{"compound": "gallium sulfide (GaS)", "space_group": "F4̄3m", "method": "PET-OMAD-S (machine-learned potential)", "remark": "doubtful: it includes the strain energy of another functional's geometry", "formation energy [eV per atom]": -0.17, "measured": "GaS (P63/mmc): formation enthalpy = -194.1 kJ/mol (298 K)"}
{"compound": "Ti2CN", "space_group": "P3m1", "method": "DFT-PBEsol", "remark": "doubtful: it includes the strain energy of another functional's geometry", "formation energy [eV per atom]": -1.43}
{"compound": "HfSiC₂", "space_group": "P3m1", "method": "DFT-PBE", "formation energy [eV per atom]": -0.06}
{"compound": "B31 NiSi", "method": "DFT-PBE", "remark": "doubtful: it includes the strain energy of another functional's geometry", "formation energy [eV per atom]": -0.48, "measured": "formation enthalpy = -89.6 kJ/mol (298 K)"}